{"formula": "Lu2CuAl3", "sg": "Cm", "xc": "r2SCAN+SOC", "density of states within about 0.2 eV of the Fermi energy [states/eV per atom]": 0.555}
{"formula": "In3SbP2As2", "sg": "Amm2", "case": "on the lattice of In3GaP2As2", "xc": "DFT (LDA)", "density of states within about 0.2 eV of the Fermi energy [states/eV per atom]": 0.270}
{"formula": "NbNiAl2", "sg": "Pmmn", "case": "with the lattice vectors of NbNiCu2", "xc": "DFT-HSE06", "density of states within about 0.2 eV of the Fermi energy [states/eV per atom]": 0.431}
{"formula": "VPbO2", "sg": "R-3m", "case": "+3% uniaxial strain parallel to [1-100]", "xc": "r2SCAN+SOC", "density of states within about 0.2 eV of the Fermi energy [states/eV per atom]": 0.503, "largest local spin magnetic moment μ_spin [μ_B]": 1.773, "largest single-atom μ_orb (magnitude) [μ_B]": 0.049}
{"formula": "BaCuSn", "sg": "Imm2", "case": "with the lattice vectors of BaAgSn", "xc": "DFT-PBEsol", "density of states within about 0.2 eV of the Fermi energy [states/eV per atom]": 0.322, "direction-averaged Drude plasma frequency [eV]": 1.879, "product of resistivity and electron mean free path, averaged over directions [10⁻¹⁶ Ω m²]": 56.77}
{"formula": "Ru4Zn2SnGe", "sg": "P4/mmm", "case": "with the lattice vectors of Ru4Zn2GaGe", "xc": "r2SCAN+D3(BJ)-ATM", "density of states within about 0.2 eV of the Fermi energy [states/eV per atom]": 0.888}
{"formula": "Sb3Se2", "sg": "R-3m", "case": "(0001) biaxial strain, ε = -3.6%", "xc": "WC", "density of states within about 0.2 eV of the Fermi energy [states/eV per atom]": 0.577}
{"formula": "PdNiAuIn", "sg": "Pmmm", "case": "(001) biaxial strain, ε = -3%", "xc": "OFR2", "density of states within about 0.2 eV of the Fermi energy [states/eV per atom]": 0.292, "E_strained − E_unstrained [meV per atom]": 21.91, "direction-averaged in-plane stress σ_ip (positive for tension) [GPa]": -7.984}
{"formula": "ZrMoS3Te", "sg": "P3m1", "case": "P = 4 GPa", "xc": "SCAN+rVV10", "remark": "doubtful: a missing or small moment may come from starting with too little spin, or none", "density of states within about 0.2 eV of the Fermi energy [states/eV per atom]": 0.693, "largest local spin magnetic moment μ_spin [μ_B]": 0.000}
{"formula": "Nb2BSb", "sg": "P6_3/mmc", "xc": "DFT (LDA)", "density of states within about 0.2 eV of the Fermi energy [states/eV per atom]": 0.346}
{"formula": "MgGa2", "sg": "P6/mmm", "xc": "LAK", "density of states within about 0.2 eV of the Fermi energy [states/eV per atom]": 0.286, "average v_F [10⁵ m/s]": 13.84}
{"formula": "YZrF6", "sg": "Fm-3m", "case": "+0.5% uniaxial strain along [110]", "xc": "DFT (LDA)", "density of states within about 0.2 eV of the Fermi energy [states/eV per atom]": 0.882}
{"formula": "In2Al2N3Sb", "sg": "Pm", "xc": "r2SCAN-L", "density of states within about 0.2 eV of the Fermi energy [states/eV per atom]": 0.136}
{"formula": "Rh4ZnGe2", "sg": "P4/mmm", "xc": "DFT-HSE06", "density of states within about 0.2 eV of the Fermi energy [states/eV per atom]": 0.261}
{"formula": "VO (vanadium monoxide)", "sg": "P4/nmm", "xc": "DFT-HSE06", "density of states within about 0.2 eV of the Fermi energy [states/eV per atom]": 0.411, "average v_F [10⁵ m/s]": 6.246}
{"formula": "SrGa2", "sg": "P6/mmm", "xc": "OFR2", "density of states within about 0.2 eV of the Fermi energy [states/eV per atom]": 0.426, "average v_F [10⁵ m/s]": 5.396}
{"formula": "TiTaNb2Mo4", "sg": "R-3m", "case": "with the lattice vectors of TiTaW2Mo4", "xc": "DFT-r2SCAN", "density of states within about 0.2 eV of the Fermi energy [states/eV per atom]": 0.872}
{"formula": "Sr3MgN", "sg": "Pm-3m", "xc": "DFT-HSE06", "density of states within about 0.2 eV of the Fermi energy [states/eV per atom]": 0.635, "isotropic shear modulus μ (Hill approximation) [GPa]": 21.60, "VRH-averaged elastic modulus E [GPa]": 53.57, "elastic stiffness coefficient c11 [GPa]": 60.82, "elastic stiffness coefficient c12 [GPa]": 21.09, "elastic stiffness coefficient c44 [GPa]": 22.85}
{"formula": "B19 MoIr", "sg": "Pmma", "case": "-3% uniaxial strain along [001]", "xc": "DFT-HSE06", "density of states within about 0.2 eV of the Fermi energy [states/eV per atom]": 0.491, "average v_F [10⁵ m/s]": 7.046, "axial stress under uniaxial loading (tensile positive) [GPa]": -18.06}
{"formula": "Cr6ZnSi", "sg": "P4/mmm", "xc": "DFT (LDA)", "density of states within about 0.2 eV of the Fermi energy [states/eV per atom]": 0.924, "largest local spin magnetic moment μ_spin [μ_B]": 0.000}
{"formula": "LaO2", "sg": "P-1", "xc": "DFT-HSE06", "density of states within about 0.2 eV of the Fermi energy [states/eV per atom]": 0.249}
{"formula": "CdSnZn2Te4", "sg": "C2/m", "case": "under biaxial strain of +3% in the (010) plane, other dimensions fixed", "xc": "r2SCAN+SOC", "density of states within about 0.2 eV of the Fermi energy [states/eV per atom]": 0.155}
{"formula": "NbW4Mo", "sg": "C2/m", "case": "+3% uniaxial strain along [010]", "xc": "WC", "density of states within about 0.2 eV of the Fermi energy [states/eV per atom]": 0.405, "E_strained − E_unstrained [meV per atom]": 14.46, "axial stress under uniaxial loading (tensile positive) [GPa]": 9.646}
{"formula": "Mg6LaZr", "sg": "P4/mmm", "xc": "DFT-r2SCAN", "density of states within about 0.2 eV of the Fermi energy [states/eV per atom]": 0.549}